[ωB97X-D3(BJ)] gaseous AsCl2(NEt2), name: dichloro(diethylamino)arsine: shortest As–Cl bond length (central atom to ligand) = 2.177 angstrom, maximum centre-to-ligand As–Cl distance = 2.205 angstrom, internuclear separation R(As–N) = 1.791 angstrom, θ_Cl-As-Cl = 96 degrees, minimum Cl-As-N angle = 99 degrees, maximum Cl-As-N angle = 102 degrees
[ωB97X-D3(BJ)] gaseous AsCl2(NHtBu), name: (tert-butylamino)dichloroarsine: shortest As–Cl bond length (central atom to ligand) = 2.170 angstrom, maximum centre-to-ligand As–Cl distance = 2.218 angstrom, internuclear separation R(As–N) = 1.796 angstrom, θ_Cl-As-Cl = 97 degrees, minimum Cl-As-N angle = 94 degrees, maximum Cl-As-N angle = 103 degrees